Calculated properties

transition-state theory on PBEsol gives a single Ru adatom at an A step (with a square microfacet) of Pd(111) (remark: the same calculation in r2SCAN+rVV10 missed its lab check on barriers; the adatom is metastable, as it's lower once it enters or rearranges the surface) a hopping rate per path for step descent at 25 °C of 0.36 s⁻¹, a hopping rate per path for step descent at 100 °C of 140 s⁻¹, a hopping rate per path for step descent at 250 °C of 120000 s⁻¹ and a hopping rate per path for step descent at 400 °C of 4.9e+06 s⁻¹.
transition-state theory on r2SCAN+rVV10 gives Mo/Ag(100), single adatom at a close-packed step (remark: this method missed its lab check on barriers; the adatom is metastable, as it's lower once it enters or rearranges the surface) a hopping rate per path for step descent at 25 °C of 5.3 s⁻¹, a hopping rate per path for step descent at 100 °C of 1200 s⁻¹, a hopping rate per path for step descent at 250 °C of 610000 s⁻¹ and a hopping rate per path for step descent at 400 °C of 1.9e+07 s⁻¹.
transition-state theory on r2SCAN+rVV10 predicts that a single Pd adatom at an A step (with a square microfacet) of Os(0001) (remark: this method missed its lab check on barriers) has a hopping rate per path for step descent at 25 °C of 1800 s⁻¹, a hopping rate per path for step descent at 100 °C of 120000 s⁻¹, a hopping rate per path for step descent at 250 °C of 1.4e+07 s⁻¹ and a hopping rate per path for step descent at 400 °C of 2e+08 s⁻¹.
transition-state theory on r2SCAN+rVV10 gives a single In adatom at an A step (with a square microfacet) of Zn(0001) (remark: this method missed its lab check on barriers) a hopping rate per path for step descent at 25 °C of 3.6e+09 s⁻¹, a hopping rate per path for step descent at 100 °C of 1e+10 s⁻¹ and a hopping rate per path for step descent at 250 °C of 3.6e+10 s⁻¹.
transition-state theory on PBEsol gives a single Ni adatom at a B step (with a triangular microfacet) of Ru(0001) (remark: the same calculation in r2SCAN+rVV10 missed its lab check on barriers) a hopping rate per path for step descent at 25 °C of 620 s⁻¹, a hopping rate per path for step descent at 100 °C of 51000 s⁻¹, a hopping rate per path for step descent at 250 °C of 7.9e+06 s⁻¹ and a hopping rate per path for step descent at 400 °C of 1.3e+08 s⁻¹.
transition-state theory on RPBE predicts that a single Ir adatom at an A step (with a square microfacet) of fcc Co(111) (remark: the same calculation in r2SCAN+rVV10 missed its lab check on barriers) has a hopping rate per path for step descent at 25 °C of 4.6e-05 s⁻¹, a hopping rate per path for step descent at 100 °C of 0.10 s⁻¹, a hopping rate per path for step descent at 250 °C of 670 s⁻¹ and a hopping rate per path for step descent at 400 °C of 87000 s⁻¹.
transition-state theory on RPBE with r2SCAN+rVV10's prefactor predicts that a single Ta adatom at a triangular-microfacet step edge (B step) on the (111) face of Ir (remark: the same calculation in r2SCAN+rVV10 missed its lab check on barriers) has a hopping rate per path for step descent at 25 °C of 0.00033 s⁻¹, a hopping rate per path for step descent at 100 °C of 0.53 s⁻¹, a hopping rate per path for step descent at 250 °C of 2300 s⁻¹ and a hopping rate per path for step descent at 400 °C of 240000 s⁻¹.
transition-state theory on PBEsol gives a single Fe adatom at an A step (with a square microfacet) of Rh(111) (remark: the same calculation in r2SCAN+rVV10 missed its lab check on barriers) a hopping rate per path for step descent at 25 °C of 210 s⁻¹, a hopping rate per path for step descent at 100 °C of 23000 s⁻¹, a hopping rate per path for step descent at 250 °C of 4.7e+06 s⁻¹ and a hopping rate per path for step descent at 400 °C of 9.1e+07 s⁻¹.